Calculated properties

| crystal | symmetry | method | remark | DOS within ~0.4 eV of E_F [states/eV per atom] |
|---|---|---|---|---|
| AgZn5Ga4 | R-3m | PBEsol | doubtful | 0.271 |